Computed values

* protolytic ligand substitution of PtF6(g) with CH3CH(CH3)OH(g) that produces Pt(CH3CH(CH3)O)F5(g) and releases HF(g): ωB97X-D3(BJ) interatomic distance R(H-F) of the newly created bond in the second product 0.93 angstrom, H–F Mayer bond order in the second product (new bond) 0.97
* the gas-phase protolysis PtF6 + (CH3)3CNH2 → Pt((CH3)3CNH)F5 + HF: ωB97X-D3(BJ) interatomic distance R(H-F) of the newly created bond in the second product 0.93 angstrom, H–F Mayer bond order in the second product (new bond) 0.97
* an intermediate of the gas-phase protolysis IrF6 + PH3 → Ir(PH2)F5 + HF, quartet, whose only reacting bonds are the old Ir-F and the new H-F: ωB97X-D3(BJ) H–F distance (bond formed in the reaction) 1.01 angstrom, MBO of the H–F bond that forms in the reaction 0.70
* reactant-side complex (gas-phase protolysis, RhF6 + H2O2 → Rh(OOH)F5 + HF), quartet: ωB97X-D3(BJ) H–F distance (bond formed in the reaction) 1.28 angstrom, MBO of the H–F bond that forms in the reaction 0.32
* reactant-side complex (gas-phase protolysis, Nb(NH2)F4 + NH3 → Nb(NH2)2F3 + HF), singlet: ωB97X-D3(BJ) H–F distance (bond formed in the reaction) 2.54 angstrom, MBO of the H–F bond that forms in the reaction 0.00
* reactant-complex minimum on the gas-phase potential energy surface for the protolysis RuF5 + (CH3)3CNH2 → Ru((CH3)3CNH)F4 + HF, quartet: ωB97X-D3(BJ) H–F distance (bond formed in the reaction) 2.49 angstrom, MBO of the H–F bond that forms in the reaction 0.00
* the reactant complex of the gas-phase protolysis RhF6 + CH3CH(CH3)OH → Rh(CH3CH(CH3)O)F5 + HF, quartet: ωB97X-D3(BJ) H–F distance (bond formed in the reaction) 1.13 angstrom, MBO of the H–F bond that forms in the reaction 0.52
* saddle point of the gas-phase ZrF4 + CH3CH(CH3)OH → Zr(CH3CH(CH3)O)F3 + HF protolysis step, singlet path: ωB97X-D3(BJ) H-F distance (forming bond) 1.07 angstrom, Mayer's bond order for the nascent hydrogen-fluorine bond 0.61
* product complex (PC) for ZrHF3 + H2 → ZrH2F2 + HF (protolysis, gas phase), singlet: ωB97X-D3(BJ) H–F distance (bond formed in the reaction) 0.94 angstrom, MBO of the H–F bond that forms in the reaction 0.91